DFT results

PBEsol+SOC predicts that cubic Zr-Cd compound Zr3Cd [Pm-3m, No. 221] (using the Zr3Al cell parameters) has an average DOS within approximately ±0.2 eV of the Fermi level of 0.897 states/eV per atom and a ⟨vF⟩ of 2.978 10⁵ m/s.
PBE gives rock salt ZnTe an average DOS within approximately ±0.2 eV of the Fermi level of 0.499 states/eV per atom and a ⟨vF⟩ of 6.389 10⁵ m/s.
PBE gives orthorhombic titanium niobium oxide TiNbO4 [Cmmm, No. 65] ([010]–[001] shear strain: +3.38%) an average DOS within approximately ±0.2 eV of the Fermi level of 0.607 states/eV per atom, a strain-induced change in total energy of 3.907 meV/atom and a shear stress σs of 3.280 GPa.
LDA gives orthorhombic Ag-Cu-Sn compound Ag2CuSn [Pmn2_1, No. 31] an average DOS within approximately ±0.2 eV of the Fermi level of 0.260 states/eV per atom.
PBEsol gives rock salt YSb [Fm-3m, No. 225] an average DOS within approximately ±0.2 eV of the Fermi level of 0.146 states/eV per atom, an intraband plasma frequency ωp (isotropic average) of 2.557 eV and a ρ0λ averaged over transport directions of 54.76 10⁻¹⁶ Ω m².
rSCAN predicts that monoclinic ordered Zr0.5Ti0.5NiSi2 [Pm, No. 6] has an average DOS within approximately ±0.2 eV of the Fermi level of 0.296 states/eV per atom.
vdW-DF-cx gives hexagonal molybdenum niobium selenide MoNbSe4 [P-6m2, No. 187] an average DOS within approximately ±0.2 eV of the Fermi level of 0.469 states/eV per atom.
LDA (VWN) predicts that cubic strontium chromium rhenium oxide Sr2CrReO6 [Fm-3m, No. 225] (remark: doubtful) has an average DOS within approximately ±0.2 eV of the Fermi level of 0.518 states/eV per atom.